1. MnAu3 in P63/mmc, (0001) surface, 4.7 Å film: r²SCAN (remark: not the ground state) work function 4.80 eV
2. AsNbNi in Pnma, (100) face, 9.4 Å slab: HISS work function 5.19 eV